{"compound": "Cd3Mg4O7", "space_group": "No. 139", "method": "DFT (PBEsol)", "C13 [GPa]": 98.87, "C33 [GPa]": 230.8, "C44 [GPa]": 68.74, "Hill-averaged Poisson ratio": 0.296, "longitudinal sound speed in the polycrystalline material [km/s]": 6.468, "transverse sound velocity v_t of the polycrystalline aggregate [km/s]": 3.480}
{"compound": "NaKRbSb", "space_group": "No. 186", "method": "DFT-LDA", "C13 [GPa]": 8.96, "C33 [GPa]": 30.58, "C44 [GPa]": 8.90, "Hill-averaged Poisson ratio": 0.250, "longitudinal sound speed in the polycrystalline material [km/s]": 3.178, "transverse sound velocity v_t of the polycrystalline aggregate [km/s]": 1.835}
{"compound": "AuMgSr2", "space_group": "No. 160", "method": "DFT (PBEsol)", "C13 [GPa]": 12.86, "C33 [GPa]": 20.77, "C44 [GPa]": 7.93, "isotropically averaged Drude plasma energy [eV]": 3.778, "unscreened plasma energy in the basal plane [eV]": 3.884, "Drude ħω_p (c-axis component) [eV]": 3.558}
{"compound": "SrCs2H4", "space_group": "No. 139", "method": "WC", "C13 [GPa]": 6.67, "C33 [GPa]": 32.92, "C44 [GPa]": 8.57, "Hill-averaged Poisson ratio": 0.220, "longitudinal sound speed in the polycrystalline material [km/s]": 3.030, "transverse sound velocity v_t of the polycrystalline aggregate [km/s]": 1.816}
{"compound": "SnNbTiHf", "space_group": "No. 99", "method": "DFT (PBEsol)", "C13 [GPa]": 97.15, "C33 [GPa]": 189.2, "C44 [GPa]": 75.40, "Hill-averaged Poisson ratio": 0.316, "longitudinal sound speed in the polycrystalline material [km/s]": 4.581, "transverse sound velocity v_t of the polycrystalline aggregate [km/s]": 2.374}
{"compound": "scandium(III) selenide", "space_group": "No. 167", "method": "DFT-LDA", "C13 [GPa]": 59.95, "C33 [GPa]": 121.8, "C44 [GPa]": 40.94, "Hill-averaged Poisson ratio": 0.320, "longitudinal sound speed in the polycrystalline material [km/s]": 4.991, "transverse sound velocity v_t of the polycrystalline aggregate [km/s]": 2.569}
{"compound": "MgPbSe2", "space_group": "No. 160", "method": "rVV10", "C13 [GPa]": 21.75, "C33 [GPa]": 73.45, "C44 [GPa]": 7.00, "Hill-averaged Poisson ratio": 0.361, "longitudinal sound speed in the polycrystalline material [km/s]": 3.084, "transverse sound velocity v_t of the polycrystalline aggregate [km/s]": 1.439}
{"compound": "NaCsTe", "space_group": "No. 187", "method": "HSE06 hybrid DFT", "C13 [GPa]": 4.50, "C33 [GPa]": 20.50, "C44 [GPa]": 5.32, "Hill-averaged Poisson ratio": 0.272, "longitudinal sound speed in the polycrystalline material [km/s]": 2.578, "transverse sound velocity v_t of the polycrystalline aggregate [km/s]": 1.443}
{"compound": "AlTi2Si", "space_group": "No. 123", "method": "HSE12", "C13 [GPa]": 86.80, "C33 [GPa]": 245.1, "C44 [GPa]": 133.9, "Hill-averaged Poisson ratio": 0.224, "longitudinal sound speed in the polycrystalline material [km/s]": 8.037, "transverse sound velocity v_t of the polycrystalline aggregate [km/s]": 4.794}
{"compound": "Fe6SiGe2", "space_group": "No. 189", "method": "r2SCAN meta-GGA", "C13 [GPa]": 137.8, "C33 [GPa]": 205.6, "C44 [GPa]": 91.29, "maximum local spin moment [Bohr magnetons]": 2.658, "Hill-averaged Poisson ratio": 0.331, "longitudinal sound speed in the polycrystalline material [km/s]": 5.844}
{"compound": "VSr3PO8", "space_group": "No. 160", "method": "HISS", "C13 [GPa]": 62.76, "C33 [GPa]": 210.2, "C44 [GPa]": 38.86, "Hill-averaged Poisson ratio": 0.305, "longitudinal sound speed in the polycrystalline material [km/s]": 5.766, "transverse sound velocity v_t of the polycrystalline aggregate [km/s]": 3.054}
{"compound": "CoZn3N", "space_group": "No. 123", "method": "DFT (PBEsol)", "C13 [GPa]": 100.3, "C33 [GPa]": 338.4, "C44 [GPa]": 23.91, "maximum local spin moment [Bohr magnetons]": 0.540, "Hill-averaged Poisson ratio": 0.399, "longitudinal sound speed in the polycrystalline material [km/s]": 4.790}
{"compound": "SnSrS2", "space_group": "No. 166", "method": "DFT (PBEsol)", "C13 [GPa]": 44.82, "C33 [GPa]": 88.39, "C44 [GPa]": 45.64, "Hill-averaged Poisson ratio": 0.271, "longitudinal sound speed in the polycrystalline material [km/s]": 4.733, "transverse sound velocity v_t of the polycrystalline aggregate [km/s]": 2.654}
{"compound": "ScCdS2", "space_group": "No. 166", "method": "DFT-LDA", "C13 [GPa]": 37.09, "C33 [GPa]": 105.3, "C44 [GPa]": 24.88, "Hill-averaged Poisson ratio": 0.289, "longitudinal sound speed in the polycrystalline material [km/s]": 4.704, "transverse sound velocity v_t of the polycrystalline aggregate [km/s]": 2.561}
{"compound": "Zn2NaRbAs2", "space_group": "No. 164", "method": "DFT (PBEsol)", "C13 [GPa]": 12.15, "C33 [GPa]": 36.15, "C44 [GPa]": 16.01, "Hill-averaged Poisson ratio": 0.221, "longitudinal sound speed in the polycrystalline material [km/s]": 3.965, "transverse sound velocity v_t of the polycrystalline aggregate [km/s]": 2.373}
{"compound": "CdPd2Pt", "space_group": "No. 123", "method": "rev-vdW-DF2", "C13 [GPa]": 154.8, "C33 [GPa]": 189.6, "C44 [GPa]": 77.80, "Hill-averaged Poisson ratio": 0.379, "longitudinal sound speed in the polycrystalline material [km/s]": 4.080, "transverse sound velocity v_t of the polycrystalline aggregate [km/s]": 1.802}
{"compound": "CsKSe", "space_group": "P4/nmm", "method": "DFT (PBEsol)", "C13 [GPa]": 13.06, "C33 [GPa]": 28.36, "C44 [GPa]": 6.03, "Hill-averaged Poisson ratio": 0.309, "longitudinal sound speed in the polycrystalline material [km/s]": 2.648, "transverse sound velocity v_t of the polycrystalline aggregate [km/s]": 1.391}
{"compound": "SnRbP", "space_group": "No. 160", "method": "DFT (PBEsol)", "C13 [GPa]": 15.24, "C33 [GPa]": 49.49, "C44 [GPa]": 16.37, "Hill-averaged Poisson ratio": 0.245, "longitudinal sound speed in the polycrystalline material [km/s]": 3.590, "transverse sound velocity v_t of the polycrystalline aggregate [km/s]": 2.086}
{"compound": "SnTiHf2C4", "space_group": "No. 156", "method": "DFT (PBEsol)", "C13 [GPa]": 113.9, "C33 [GPa]": 177.6, "C44 [GPa]": 51.42, "Hill-averaged Poisson ratio": 0.357, "longitudinal sound speed in the polycrystalline material [km/s]": 5.206, "transverse sound velocity v_t of the polycrystalline aggregate [km/s]": 2.453}
{"compound": "FeGeN2", "space_group": "P63/mmc", "method": "r2SCAN meta-GGA", "C13 [GPa]": 145.7, "C33 [GPa]": 482.7, "C44 [GPa]": 127.8, "maximum local spin moment [Bohr magnetons]": 1.800, "Hill-averaged Poisson ratio": 0.224, "longitudinal sound speed in the polycrystalline material [km/s]": 6.995}
{"compound": "Ca3Se2Te", "space_group": "No. 164", "method": "DFT (PBEsol)", "C13 [GPa]": 31.85, "C33 [GPa]": 79.35, "C44 [GPa]": 38.57, "Hill-averaged Poisson ratio": 0.232, "longitudinal sound speed in the polycrystalline material [km/s]": 4.648, "transverse sound velocity v_t of the polycrystalline aggregate [km/s]": 2.745}
{"compound": "barium metatantalate", "space_group": "No. 162", "method": "DFT (PBEsol)", "C13 [GPa]": 52.13, "C33 [GPa]": 93.24, "C44 [GPa]": 30.93, "Hill-averaged Poisson ratio": 0.324, "longitudinal sound speed in the polycrystalline material [km/s]": 4.540, "transverse sound velocity v_t of the polycrystalline aggregate [km/s]": 2.316}
{"compound": "NbCu3Se3Te", "space_group": "No. 160", "method": "DFT (PBEsol)", "C13 [GPa]": 27.48, "C33 [GPa]": 72.07, "C44 [GPa]": 30.30, "Hill-averaged Poisson ratio": 0.237, "longitudinal sound speed in the polycrystalline material [km/s]": 3.536, "transverse sound velocity v_t of the polycrystalline aggregate [km/s]": 2.075}
{"compound": "PbGa2MgN4", "space_group": "No. 121", "method": "DFT (PBEsol)", "C13 [GPa]": 116.0, "C33 [GPa]": 210.5, "C44 [GPa]": 99.53, "Hill-averaged Poisson ratio": 0.291, "longitudinal sound speed in the polycrystalline material [km/s]": 5.907, "transverse sound velocity v_t of the polycrystalline aggregate [km/s]": 3.206}